Calculated properties

monoclinic ordered Sr2AsCl0.5Br0.5 in #10, under biaxial strain of -1% in the (100) plane by rev-vdW-DF2 -> volume 31.7 Å³/atom
hexagonal TiTaInC in #186 by LAK -> volume 15.7 Å³/atom